Computed values

crystal & space group & case & method & remark & result & experimental value \\
\hline
NbMoN2(11-20) surface & P-6m2 & 7.4 Å thin film & PBE & - & D(E) averaged from about 0.2 eV below to about 0.2 eV above EF 0.443 states/eV per atom & - \\
CdAlInTe4 & I-4 & neutral Cd vacancy defect, pure-element reservoirs, 35-atom supercell & PBE & doubtful & E_form 2.38 eV & - \\
HfTiN(010) surface & Cmmm & 11.2 Å thin film & PBEsol & - & WF 3.62 eV & - \\
ZrTiPt2Si4 & Pm & - & PBE & - & cell length a 5.259 angstrom; b 4.056 angstrom; length of lattice vector c 5.750 angstrom & - \\
Sc3InGa2N6 & C2/m & - & MACE-MPA-0+D3(BJ) (machine-learned potential) & - & cell volume per atom 11.0 Å^3/atom & - \\
3R-MoS2 & R3m & two-dimensional (2D) nanosheet, 1 ML & MACE-MPA-0+D3(BJ) (machine-learned potential) & - & cleaving energy 0.59 J m⁻² & - \\
anatase HfO2(001) surface & - & 10.5 Å thin film & PBEsol & - & specific surface energy 1.37 J m⁻² & - \\
Y2BiO2 & I4/mmm & neutral Y vacancy defect, biaxial ε∥ = -0.75%, (001) plane in the ordered lattice's basis, cell size 25 atoms & PBEsol & - & average outward displacement of the defect's nearest neighbors 0.193 angstrom; largest displacement magnitude among host-lattice atoms 0.345 angstrom & - \\
TaGeSi & P3212 & - & PET-OMat-S (machine-learned potential) & - & cell volume per atom 15.6 Å^3/atom & - \\
CoCu2(110) surface & C2/m & 9.4 Å thin film & PET-OMat-S (machine-learned potential) & - & specific surface energy 1.97 J m⁻² & - \\
trigonal Te & - & - & HSEsol & - & computed bandgap energy 0.57 eV & band gap 0.32 eV (300 K, direct) \\
CdZrO3 & R32 & - & MACE-MPA-0 (machine-learned potential) & - & G_VRH 34.95 GPa; Hill Young's modulus EH 96.17 GPa; elastic stiffness constant C11 203.6 GPa; elastic stiffness constant C12 127.2 GPa; elastic stiffness constant C13 86.35 GPa; elastic stiffness constant C33 170.9 GPa & - \\
V2MoO8 & - & Ti dopant on a vanadium site (site 2 of 2) in a sheet, 1 in every 6 substituted & PBE & doubtful & ionization energy 8.49 eV & - \\
GeBiSbTe4 & - & neutral Ge vacancy defect in a sheet, pure-element reservoirs, 28-atom supercell & PBE & - & E_form 1.61 eV & - \\
AgCu2AuSn2(100) surface & I4mm & 6.2 Å thin film & PBE+D3(BJ) & - & WF 4.39 eV & - \\
Ba2HfSi2O8 & P4bm & - & LDA & - & cell volume per atom 14.6 Å^3/atom & - \\
epsilon-Cu3Sn(100) surface & Pmmn & 8.5 Å thin film & PBEsol & doubtful & D(E) averaged from about 0.2 eV below to about 0.2 eV above EF 0.286 states/eV per atom & - \\
zinc blende GaP(110) surface & F-43m & 17.3 Å thin film & HSE06@PBE & - & conduction band minimum below the vacuum level 4.03 eV & electron affinity 3.45 eV (single crystal, (110) face, cleaved surface, approximate preliminary value, photoemission) \\
Pt2Si & P31m & - & PBEsol & - & cell length a 6.483 angstrom; length of lattice vector c 3.554 angstrom & - \\
chalcopyrite CuGaSe2 & - & neutral Cu-on-Se antisite defect, supercell of 32 atoms & PBE & - & average outward displacement of the defect's nearest neighbors 0.025 angstrom; largest displacement magnitude among host-lattice atoms 0.301 angstrom & - \\
CrNbC2 & P-6m2 & (11-20) surface, 7.3 Å film & r2SCAN & doubtful & D(E) averaged from about 0.2 eV below to about 0.2 eV above EF 0.745 states/eV per atom & - \\
In2Ga2S3Se & P3m1 & - & HSE06@PBE & - & computed largest energy gap near the Fermi level 1.525 eV; computed electronic gap between occupied and empty levels 1.525 eV & - \\
ScHfSi & P63/mmc & - & optB88-vdW & doubtful: it includes the strain energy of another functional's geometry & formation energy -0.48 eV/atom & - \\
HfTi2Si3C6 & P31m & - & PBEsol & - & computed largest energy gap near the Fermi level 1.048 eV; computed electronic gap between occupied and empty levels 1.048 eV & - \\
alpha-WB(110) surface & I41/amd & 6.7 Å thin film & r2SCAN & - & WF 4.66 eV & - \\
MnZn & Pm-3m & (110) surface, 12.5 Å film & PBE & - & WF 4.43 eV & - \\
Fe8CN & Fm-3m & Ni dopant on a Fe site (14-fold site), with 6.25% nickel & PBE & - & cell length a 7.556 angstrom; mean dopant–neighbour distance over the 2 closest atoms 1.874 angstrom; volume change per atom -0.775 % & - \\
wurtzite CdS & P63mc & under -0.8% of biaxial strain in the (0001) plane & PBE0 & - & computed largest energy gap near the Fermi level 2.951 eV; computed electronic gap between occupied and empty levels 2.951 eV & unstrained CdS (P63mc): band gap 2.4 eV (295 K) \\
YInO3 & R32 & - & PBEsol & - & bulk elastic modulus 157 GPa & - \\
rock salt CsI(001) surface & - & 15.6 Å thin film & HSE06+D3(BJ) & - & computed direct band gap 4.821 eV & bulk CsI (B2 (CsCl-type), Pm-3m): band gap 6.3 eV \\
AlBN2(11-20) surface & P3m1 & 7.1 Å thin film & LAK & doubtful: it includes the strain energy of another functional's geometry & specific surface energy 1.12 J m⁻² & - \\
Ga2AlPAs2(11-20) surface & P3m1 & 10.0 Å thin film & PBEsol & - & ionization energy 5.21 eV & - \\